crystal & space group & system & functional & strain along the (0001) plane normal [%] \\
\hline
Ta$_{2}$W$_{2}$Se$_{5}$Te$_{3}$ & P3m1 & biaxially strained by -1.5% in the (0001) plane & PBE+D3(BJ) & 0.935 \\
tungsten carbide WC & P6$_{3}$mc & biaxially strained by +1.2% in the (0001) plane & LDA & -0.896 \\